Formula  Symmetry  Method  Electrons per atom (filled shells, Dy 5d)  Band centre from the valence band top (filled shells, Dy 5d) [eV]  Electrons per atom (filled shells, C 2p)  Band centre from the valence band top (filled shells, C 2p) [eV]  Electrons per atom (filled shells, O 2p)  Band centre from the valence band top (filled shells, O 2p) [eV]
Dy7C2OI12  P-1  r2SCAN+rVV10  1.7  -3.73  3.0  -4.07  4.8  -6.50